Simulation summary

[r2SCAN meta-GGA] the Zr adatom on Al-terminated D023 Al3Zr(112), ideal cut, lowest-energy termination (remark: not checked against measurements; may include the magnetism of the slab's underside; uses lower magnetic states in which it wasn't relaxed): effective energy of formation at 300 °C with respect to the bulk stoichiometric crystal = 1.70 eV
[DFT (PBEsol)] Si1 Ta2 [I4/mcm], point defect Siᵢ (remark: not checked against measurements): effective formation energy at 300 °C and exact stoichiometry = 5.15 eV
[DFT (PBEsol)] V_Si on the Pd/Si-terminated (101̄0) surface of Fe₂P-type Pd₂Si, lowest-energy termination, no surface reconstruction (remark: not checked against measurements; the crystal distorts easily, so it may depend on the cell): effective energy of formation at 300 °C with respect to the bulk stoichiometric crystal = 0.60 eV
[DFT (PBEsol)] the Ni adatom on Al/Ni-terminated D513 Ni2Al3(01-11), ideal cut, lowest-energy termination (remark: not checked against measurements; a lower form of the defect may exist; this ideal face wouldn't be stable in equilibrium): effective energy of formation at 300 °C with respect to the bulk stoichiometric crystal = 1.38 eV
[r2SCAN meta-GGA] OsAl [Pm-3m], Al vacancy (remark: this method missed its lab check on diffusion in compounds; its lowest form is Os vacancy plus Os on Al's site; uses lower magnetic states in which it wasn't relaxed): effective formation energy at 300 °C and exact stoichiometry = 2.17 eV
[RPBE] Rh vacancy on the Si-terminated (001) surface of MnP-type RhSi, lowest-energy termination, no surface reconstruction (remark: not checked against measurements; may depend on the cell's size; may not be converged with the cell's size; this ideal face wouldn't be stable in equilibrium): effective energy of formation at 300 °C with respect to the bulk stoichiometric crystal = -0.36 eV
[DFT (PBEsol)] Si vacancy on Si-terminated W5Si3-type W5Si3(100), lowest-energy termination, no surface reconstruction (remark: not checked against measurements): effective energy of formation at 300 °C with respect to the bulk stoichiometric crystal = 0.56 eV
[RPBE] Al2 La1 [Fd3̄m], point defect V_La (remark: the same calculation in r2SCAN missed its lab check on diffusion in compounds): effective formation energy at 300 °C and exact stoichiometry = 1.25 eV
[RPBE] Lu adatom on Al-terminated L12 Al3Lu(110), lowest-energy termination, no surface reconstruction (remark: not checked against measurements; its lowest form is Lu on Al's site plus Al adatom; this ideal face wouldn't be stable in equilibrium): effective energy of formation at 300 °C with respect to the bulk stoichiometric crystal = 0.67 eV
[RPBE] Si2 V1 [P6₂22], point defect v_V (remark: the same calculation in r2SCAN missed its lab check on diffusion in compounds; uses lower magnetic states in which it wasn't relaxed): effective formation energy at 300 °C and exact stoichiometry = 1.92 eV
[RPBE] Y vacancy on Al-terminated D019 Al3Y(10-11), lowest-energy termination, no surface reconstruction (remark: not checked against measurements; its lowest form is Al vacancy plus Al on Y's site; this ideal face wouldn't be stable in equilibrium): effective energy of formation at 300 °C with respect to the bulk stoichiometric crystal = 0.42 eV
[RPBE] the Ru adatom on Al-terminated Os2Al3-type Ru2Al3(001), ideal cut, lowest-energy termination (remark: not checked against measurements; uses lower magnetic states in which it wasn't relaxed): effective energy of formation at 300 °C with respect to the bulk stoichiometric crystal = 1.81 eV
[DFT (PBEsol)] Al4Ca [I4/mmm], Ca on Al's site paired with one Al vacancy (remark: the same calculation in r2SCAN missed its lab check on diffusion in compounds): effective formation energy at 300 °C and exact stoichiometry = 2.06 eV